First-principles data

LAK on r²SCAN geometries gives an O atom (bonded to 3 In and 1 Ga at 2.06 to 2.22 Å) in amorphous ternary oxide containing indium and gallium in a mole ratio of 1 to 1 (melt-quench model no. 4, without defects) (remark: such values missed their lab check; a learned potential made the glass) a ¹⁷O quadrupole coupling C_Q (eQV_zz/h) of 1.42 MHz.
r²SCAN gives SiO2 (silicon dioxide) (P3121, #152) (α-quartz phase, tensile loading in the [10-11] direction, remaining stresses relaxed to zero) (remark: the indices depend on the axes' setting, which may be turned 180° about c from the usual one) a small-strain Young's modulus of 71 GPa.
a collision-limit estimate on ωB97M(2)//PBE0-D3(BJ) with Lindemann falloff predicts that the gas-phase reaction Pt(CH3)2(cod) → Pt(CH3)(cod) + CH3 (cod: 1,5-cyclooctadiene) (remark: not checked against measurements) has a log10 of an upper bound on the rate constant in s⁻¹ at 300 °C, in 100 Pa of N2 of -8.9.
r²SCAN+rVV10 gives S_ads on free-standing monolayer penta-PdS2 (remark: not checked against measurements) a neutral formation energy referenced to α-S of 0.74 eV, a zero-charge formation energy in S-rich growth conditions of 0.74 eV and a zero-charge formation energy in Pd-rich growth conditions of 1.06 eV.
DD-PBE0 on HSE06 geometries predicts that Au on Si's site next to interstitial F in diamond cubic Si (Fd-3m) (charge +1, spin 1/2, about Cs symmetry) has a net spin magnetization summed over all Au sites of 0.11 electrons, a net spin magnetization summed over all F sites of 0.01 electrons and a net spin magnetization summed over all Si sites of 0.87 electrons.
PBEsol on r²SCAN geometries predicts that La on Hf's site (2.9 Å into the amorphous HfO2 from the electrode's outer plane; nearest its centre are La at 0.0 Å, O at 2.3 Å and O at 2.3 Å) in a stack of amorphous HfO2 between TiN(001) electrodes with 5.2 more O per nm² (remark: atoms' shifts narrowly missed their lab check; one small model of the interface; the stack has a lower, rebuilt form; includes a wider rearrangement of the stack; atoms move off their sites) has a defect-induced initial-state O 1s binding-energy shift for one atom 2.6 Å from the defect center (higher-valued of 2 site types at that distance) of 0.14 eV, an initial-state shift in the 1s binding energy of one nitrogen atom caused by the defect centered 3.0 Å away of -0.08 eV, an initial-state shift in the 1s binding energy of one oxygen atom caused by the defect centered 3.0 Å away of 0.64 eV, an initial-state shift in the 2p binding energy of one titanium atom caused by the defect centered 3.4 Å away of -0.62 eV, an initial-state shift in the 4f binding energy of one hafnium atom caused by the defect centered 3.4 Å away of 0.11 eV and an initial-state shift in the 1s binding energy of one oxygen atom caused by the defect centered 3.4 Å away of 0.06 eV.
B3LYP-D4/C-PCM with no outer waters gives aqueous [Ti(C3H6NO2)(OH)3(H2O)] (distorted octahedral, singlet, ligand bound by 1 amine N and 1 carboxyl O; ligand, in any protonation state: L-alaninate) a d(O–H) of the most positively charged hydrogen of 0.971 Å, a zero-point energy correction of 421.6 kJ/mol and a coordination number of titanium of 6.
r²SCAN + T-matrix and Boltzmann transport predicts that a Fe-for-Sn substitution (Fe_Sn) in tetragonal rutile stannic oxide (defects with charge +1 and 3 unpaired electrons, no phonon scattering by free carriers, mean over crystal directions) (remark: this method missed its lab check on dopants that give free carriers; the defect's scattering is probably a little low; leaves out scattering by the defect's spin or reorientation; the change in the bonds probably reaches beyond the atoms calculated) has a critical defect concentration for a 10% drop in κ_L at 300 K of 4.1e+19 per cm³ and a critical defect concentration for a 50% drop in κ_L at 300 K of 6.5e+20 per cm³.